Simulation summary

tetragonal ordered PbSe0.5Te0.5 (space group P4/mmm, no. 123), -0.75% uniaxial strain along [110]
functional: GFN1-xTB (tight binding)
energy difference ΔE with respect to the unstrained lattice: 1.527 meV atom⁻¹
applied uniaxial stress (σ > 0 for tension): -2.340 GPa

rhombohedral ordered Ge0.7Si0.3 (space group R3m, no. 160), -3% uniaxial strain along [11-20], other dimensions held
functional: Tersoff (force field)
energy difference ΔE with respect to the unstrained lattice: 10.36 meV atom⁻¹
applied uniaxial stress (σ > 0 for tension): -5.134 GPa

orthorhombic SiO2 (space group Fddd, no. 70), +1% uniaxial strain along [100]
functional: BKS (force field)
energy difference ΔE with respect to the unstrained lattice: 0.595 meV atom⁻¹
applied uniaxial stress (σ > 0 for tension): 1.401 GPa

orthorhombic MoPt2 (space group Immm, no. 71), +3% shear strain between [001] and [010]
functional: EAM (force field)
energy difference ΔE with respect to the unstrained lattice: 2.284 meV atom⁻¹
shear stress σs: 1.588 GPa

ZrTi3Si4 (space group Pm), +0.75% biaxial strain in the (001) plane
functional: PET-OMat-S (machine-learned potential)
energy difference ΔE with respect to the unstrained lattice: 1.474 meV atom⁻¹
average in-plane stress (tensile positive): 1.959 GPa

rhombohedral BiSbS3 (space group R3m, no. 160), -1.5% uniaxial strain along [1-100]
functional: PBE+D3(BJ)
energy difference ΔE with respect to the unstrained lattice: 1.353 meV atom⁻¹
applied uniaxial stress (σ > 0 for tension): -1.111 GPa

trigonal CSi3 (space group P3m1, no. 156), +5.4% shear strain between [0001] and [1-100]
functional: Tersoff (force field)
energy difference ΔE with respect to the unstrained lattice: 8.927 meV atom⁻¹
shear stress σs: 3.680 GPa

hexagonal HfW2MoN4 (space group P-6m2, no. 187), +0.5% uniaxial strain along [0001]
functional: SevenNet-l3i5 (machine-learned potential)
energy difference ΔE with respect to the unstrained lattice: 0.455 meV atom⁻¹
applied uniaxial stress (σ > 0 for tension): 2.752 GPa